With DFT-HSE06, we obtain for a vacancy of Hf next to interstitial H in monoclinic HfO2 (P21/c) (net spin 0 μB at charge +1 and 1 μB at charge 0, in a metastable form at charge 0) (remark: a lower electronic state was found; the host also self-traps holes; such energies were too low in their lab check) an E_opt (vertical), hole photoionization to the valence band from charge +1 of 5.68 eV.